diamond cubic Si in Fd-3m, Al on Si's site next to interstitial Cr, charge 0, spin 5/2, about C3v symmetry, nucleus: Cr with 9 Si at 2.50 to 2.77 Å and 1 Al at 2.51 Å, part of the defect and with the most spin by PBEsol on HSE06 geometries -> Voronoi spin population of the atom 3.254 electrons